formula & space group & case & theory & remark & result \\
\hline
PtY$_{4}$Te$_{3}$ & No. 65 & - & r2SCAN meta-GGA & - & volumetric mass density 6.745 g/cm3; avg. NN distance r$_{NN}$ 2.954 Å; a 8.856 Å; b 12.33 Å; unit cell dimension c 4.210 Å; average distance from the Pt site to its 6 nearest neighbors 2.842 Å \\
Mo$_{2}$Nb$_{4}$ZrHfC$_{6}$ & No. 6 & - & r2SCAN meta-GGA & - & volumetric mass density 8.557 g/cm3; avg. NN distance r$_{NN}$ 2.202 Å; a 5.436 Å; b 3.139 Å; unit cell dimension c 10.45 Å; conventional unit-cell parameter β 100.0 degrees \\
Hg$_{3}$Lu$_{2}$Y & No. 123 & - & r2SCAN meta-GGA & - & volumetric mass density 11.83 g/cm3; avg. NN distance r$_{NN}$ 3.149 Å; a 3.653 Å; unit cell dimension c 10.94 Å; average distance from the Hg site to its 14 nearest neighbors 3.372 Å \\
AlMgYLa & No. 99 & - & r2SCAN meta-GGA & - & volumetric mass density 4.218 g/cm3; avg. NN distance r$_{NN}$ 3.210 Å; a 3.761 Å; unit cell dimension c 7.769 Å; average distance from the Mg site to its 13 nearest neighbors 3.503 Å \\
Ga$_{6}$Al$_{2}$Sc & No. 191 & - & r2SCAN meta-GGA & - & volumetric mass density 5.517 g/cm3; unit cell dimension c 3.030 Å \\
Ni$_{4}$HfMg & No. 216 & -3.6% isotropic strain within the (001) plane & r2SCAN meta-GGA & - & volumetric mass density 9.685 g/cm3; avg. NN distance r$_{NN}$ 2.436 Å; minimum first-shell coordination distance d$_{min}$ of Mg 2.723 Å; maximum first-shell Mg–neighbour separation r$_{max}$ 2.903 Å; lattice strain perpendicular to the (001) planes 4.059 % \\
Zn$_{2}$MnCaBaAs$_{2}$O$_{2}$ & No. 107 & - & r2SCAN meta-GGA & - & volumetric mass density 5.576 g/cm3; avg. NN distance r$_{NN}$ 2.413 Å; a 4.135 Å; unit cell dimension c 18.98 Å; average distance from the Ca site to its 4 nearest neighbors 2.485 Å \\
C8H6IN & P-1 & - & HSE06+D3 & - & volumetric mass density 2.016 g/cm3; avg. NN distance r$_{NN}$ 1.214 Å; a 7.473 Å; b 8.040 Å; unit cell dimension c 8.365 Å; first-shell ⟨d⟩ at the I site 2.080 Å \\
Te$_{3}$Se$_{4}$ & No. 12 & at a pressure of 6 GPa & r2SCAN+D3(BJ) & - & volumetric mass density 7.090 g/cm3; avg. NN distance r$_{NN}$ 2.752 Å; minimum first-shell coordination distance d$_{min}$ of Se 2.710 Å; maximum first-shell Se–neighbour separation r$_{max}$ 3.016 Å; ΔV/V$_{0}$ -21.96 % \\
AuNCO & Cmcm & - & r2SCAN+rVV10 & - & volumetric mass density 6.591 g/cm3; avg. NN distance r$_{NN}$ 1.405 Å; a 3.203 Å; b 13.49 Å; unit cell dimension c 5.572 Å; average distance from the Au site to its 2 nearest neighbors 2.052 Å \\
CsMnOSe & P4/nmm & - & r2SCAN meta-GGA & not the ground state & volumetric mass density 4.595 g/cm3; avg. NN distance r$_{NN}$ 2.511 Å; a 4.416 Å; unit cell dimension c 10.48 Å; average distance from the Cs site to its 8 nearest neighbors 3.228 Å \\
BiSbSe$_{4}$ & No. 12 & - & rev-vdW-DF2 & - & volumetric mass density 6.657 g/cm3; avg. NN distance r$_{NN}$ 2.814 Å; a 12.43 Å; b 4.079 Å; unit cell dimension c 7.131 Å; conventional unit-cell parameter β 116.8 degrees \\